First-principles data

## Ra₂NiN₂ [I4/mmm, tetragonal]
DFT-r2SCAN results
nearest-neighbour Ni–N distance: 1.74 Å
nearest-neighbour Ra–N distance: 2.91 Å

## AgTeSe [R3m, rhombohedral]
r2SCAN+rVV10 results
nearest-neighbour Te–Se distance: 2.51 Å
nearest-neighbour Ag–Se distance: 2.74 Å

## C₁₈H₁₈Br₂O₁₀ [P1̄, triclinic]
r2SCAN+rVV10 results
nearest-neighbour H–O distance: 0.98 Å
nearest-neighbour C–H distance: 1.08 Å
nearest-neighbour C–O distance: 1.26 Å
shortest C–C distance: 1.37 Å
nearest-neighbour C–Br distance: 1.90 Å

## Ba2BePuS5 [Cmc21]
r2SCAN+rVV10 results
nearest-neighbour Be–S distance: 2.02 Å
nearest-neighbour Pu–S distance: 2.60 Å
nearest-neighbour Ba–S distance: 3.05 Å